Calculated properties

Compound  Space group  System  Theory  Remark  Result  expt.
zinc blende ZnS  #216  -  GGA-PBEsol  -  mh* (harmonic average over directions) 0.355 m0  hole mass 0.59 m_e (zincblende, 300 K)
rock salt NaF  #225  -3% uniaxial strain along [110]  PBE+D3  -  mh* (harmonic average over directions) 2.349 m0; energy relative to the unstrained structure 2.479 meV atom⁻¹; uniaxial stress σ (positive in tension) -2.108 GPa  -
wurtzite CdSe  -  -  GGA-PBEsol  -  mh* (harmonic average over directions) 0.158 m0  hole mass 0.6 m_e (density-of-states)
Na1 O2 Tl1  #166  at 1.5 GPa  DFT-LDA  -  mh* (harmonic average over directions) 1.083 m0  -
beta-SiC  -  +2% uniaxial strain along [110], other dimensions held  PBE+D3  doubtful  mh* (harmonic average over directions) 0.492 m0; energy relative to the unstrained structure 6.183 meV atom⁻¹; uniaxial stress σ (positive in tension) 9.400 GPa  unstrained SiC (3C, F-43m): hole mass 0.45 m_e
VCoSi  F-43m  -  GGA-PBEsol  -  mh* (harmonic average over directions) 0.670 m0; G_Hill 112.3 GPa; E_Hill 285.9 GPa; single-crystal elastic constant C11 348.1 GPa; single-crystal elastic constant C12 139.8 GPa  -
Al2 As1 Ga1 Sb2  #119  -  AM05  -  mh* (harmonic average over directions) 0.128 m0  -
AlNbO4  C2/c  -  GGA-PBE  -  mh* (harmonic average over directions) 1.097 m0  -
rhombohedral BaTiO₃  -  +3% uniaxial strain along [0001], other dimensions held  r²SCAN  doubtful  mh* (harmonic average over directions) 1.277 m0  -
Hf3 Ni4 Sn4 Zr1  #215  -  GGA-PBEsol  -  mh* (harmonic average over directions) 0.570 m0; G_Hill 83.12 GPa; E_Hill 208.0 GPa; highest Γ-point phonon frequency of the simulation cell 240.0 cm⁻¹; enthalpy of mixing ΔH_mix from the F4̄3m end members HfNiSn and ZrNiSn 0.219 meV atom⁻¹; Poisson's ratio νH in the Hill approximation 0.251  -
cubic perovskite CsCaBr3  Pm-3m  -  PBE+D3(BJ)+SOC  -  mh* (harmonic average over directions) 1.320 m0  -
B4PAsSb2  I-42m  -  WC  -  mh* (harmonic average over directions) 0.236 m0  -
c-BAs  -  +1.5% biaxial strain in the (001) plane  GFN1-xTB (tight binding)  -  mh* (harmonic average over directions) 0.196 m0; energy relative to the unstrained structure 5.723 meV atom⁻¹; half-trace of the in-plane stress tensor (compression negative) 4.571 GPa  -
GaAl2N3  I4/mmm  +2% uniaxial strain along [100]  rev-vdW-DF2  doubtful  mh* (harmonic average over directions) 0.717 m0  -
C1 Li2 N2  #139  +1% uniaxial strain along [001]  r²SCAN  -  mh* (harmonic average over directions) 1.119 m0; energy relative to the unstrained structure 0.392 meV atom⁻¹; uniaxial stress σ (positive in tension) 1.158 GPa  -
O8 Rb3 V1  #121  -  r²SCAN  doubtful  mh* (harmonic average over directions) 4.538 m0  -
B3 ZnO  -  -  GGA-PBE  -  mh* (harmonic average over directions) 0.350 m0  ZnO (wurtzite, P63mc): hole mass 0.6 m_e (298 K)
Al4 Mg1 O8 Zn1  #216  -  GGA-PBEsol  doubtful  mh* (harmonic average over directions) 1.073 m0  -
Al6 N1 P5  #157  -  optB88-vdW  -  mh* (harmonic average over directions) 0.447 m0  -
C1 S3 Zn1  #167  -  r²SCAN  -  mh* (harmonic average over directions) 0.781 m0  -
zinc blende BeS  #216  -  GGA-PBEsol  -  mh* (harmonic average over directions) 0.452 m0; G_Hill 65.97 GPa; E_Hill 161.2 GPa; single-crystal elastic constant C11 159.5 GPa; single-crystal elastic constant C12 65.16 GPa  -
GeSiC2  P-4m2  +1% uniaxial strain along [001]  mBJ+SOC  -  mh* (harmonic average over directions) 0.440 m0  -
Al1 B1 N2  #115  -1% biaxial strain in the (110) plane  r²SCAN  -  mh* (harmonic average over directions) 0.707 m0; energy relative to the unstrained structure 2.547 meV atom⁻¹; half-trace of the in-plane stress tensor (compression negative) -5.061 GPa  -
tetragonal CsAuBr₃ perovskite  #139  -  GGA-PBEsol  -  mh* (harmonic average over directions) 0.137 m0; G_Hill 6.96 GPa; E_Hill 18.35 GPa; single-crystal elastic constant C11 31.76 GPa; single-crystal elastic constant C12 20.54 GPa; single-crystal elastic constant C13 4.43 GPa  -
antifluorite Li₂Te  #225  +1.2% uniaxial strain along [111]  mBJ  -  mh* (harmonic average over directions) 0.594 m0  -
Al3PAs2  I-4m2  -  GGA-PBE  -  mh* (harmonic average over directions) 0.275 m0  -
O8 Sc1 Ta2 Y1  #3  -  DFT-LDA  -  mh* (harmonic average over directions) 1.820 m0; G_Hill 46.90 GPa; E_Hill 119.0 GPa; highest Γ-point phonon frequency of the simulation cell 823.5 cm⁻¹; enthalpy of mixing ΔH_mix from the P2/c end members YTaO₄ and ScTaO₄ 25.75 meV atom⁻¹; Poisson's ratio νH in the Hill approximation 0.269  -
Pt1 S1  #131  -1.5% uniaxial strain along [001]  GGA-PBE  doubtful  mh* (harmonic average over directions) 0.439 m0  -
wurtzite CdS  #186  at 1.5 GPa  DFT-LDA  -  mh* (harmonic average over directions) 0.300 m0  CdS (wurtzite, P63mc) at ambient pressure: hole mass 0.8 m_e
B2 Ga1 N2 P1  #119  on the lattice of AlB2N2P  AM05  -  mh* (harmonic average over directions) 0.326 m0  -
ordered Sc₀.₇₅Al₀.₂₅N  #139  +1% biaxial strain in the (001) plane  DFT-LDA  doubtful: the gap is so narrow that the bands may be inverted  mh* (harmonic average over directions) 0.329 m0  -
Be1 Se2 Zn1  #160  +1% biaxial strain in the (0001) plane  r²SCAN  -  mh* (harmonic average over directions) 0.369 m0; energy relative to the unstrained structure 1.724 meV atom⁻¹; half-trace of the in-plane stress tensor (compression negative) 1.479 GPa  -